Crystal; Space group; System; Functional; Remark; Result
V; -; (0001) film, about 11 Å thick, with Ti for the outermost V; HSE06 hybrid DFT; -; density of states within about 0.2 eV of the Fermi level 1.056 states/eV per atom
FeNi4Al (100); No. 12; t_film = 3.8 Å; GGA-PBEsol; -; "mean distance to the nearest neighbour 2.405 Å; distance between the film's outermost nuclei 2.392 Å; shortest distance between two atoms 2.392 Å"
FeCo6Pd; No. 156; -; HSE06 hybrid DFT; doubtful: it includes the strain energy of another functional's geometry; energy of formation 0.00 eV per atom
KH3Cu2P2O8F2; No. 12; neutral vacancy on the oxygen sublattice (site 1 of 3), 36-atom supercell, elemental reference states; SevenNet-l3i5 (machine-learned potential); -; defect formation energy 3.25 eV